Calculated properties

a-InGaZnO4 at a low density of 5.24 g/cm³, O atom (bonded to 1 In and 2 Ga; 3.96 Å from the defect) at an O vacancy holding two H (charge +2; as one H on metal and a hydroxyl; the missing O was bonded to 2 Ga and 1 Zn; nearest metals Ga at 1.9 Å, Ga at 1.9 Å, Zn at 2.6 Å, In at 3.6 Å and Ga at 3.8 Å)
functional: r2SCAN
remark: not checked against measurements; a learned potential made the glass; without the cell's charged background, about 0.2 eV higher per unit of positive charge; with the core hole its sign may differ
initial-state O 1s binding-energy shift (relative to its element's mean in the defect-free film): 0.52 eV
initial-state O 1s binding-energy shift (relative to the same atom without the defect): 0.12 eV

clean W(110) single-crystal surface, ordered monolayer of the phosphonic acid C12H27O3P (R-PO(OH)2 → RPO3H* + ½ H2, R = dodecyl), 4.72 molecules per nm², 1 per cell
functional: rev-vdW-DF2
remark: not checked against measurements
reaction energy per molecule (from the uncoated surface and the gas, negative if favourable): -3.81 eV
reaction energy per area (from the uncoated surface and the gas, negative if favourable): -18.0 eV/nm²
work function of the uncoated surface: 5.07 eV

an O vacancy in amorphous Ga-Zn oxide (Ga:Zn = 2:1)
functional: DD-PBE0
remark: a learned potential made the glass; not checked against measurements
standard deviation over sites of the lowest single-hop barrier (charge +2, the vacancy moves): 0.54 eV

the reaction Zn(iPr-amd)* → Zn* + iPr-amd* on Cu(111), iPr-amd: N,N'-diisopropylacetamidinate
functional: harmonic transition-state theory on RPBE//rev-vdW-DF2
remark: the saddle has no imaginary mode on a rigid slab
log10 of the forward rate constant in s⁻¹ (200 °C): -3.3
log10 of the forward rate constant in s⁻¹ (300 °C): -0.8
log10 of the forward rate constant in s⁻¹ (400 °C): 0.9
log10 of the backward rate constant in s⁻¹ (300 °C, per site at unit coverages): 10.5